Calculated properties

* Ga2Ca2O5 (Ima2, No. 46): DFT-r2SCAN static dielectric constant 13.5
* Al2Ge2S7 (Pmn21, No. 31): DFT-r2SCAN magnetic moment 0.00 μB per atom
* wurtzite LaN (P63mc, No. 186): DFT-r2SCAN (remark: without LO-TO splitting) highest zone-center phonon 388 cm⁻¹
* Y4CON2 (R-3m, No. 166): DFT-r2SCAN magnetic moment 0.02 μB per atom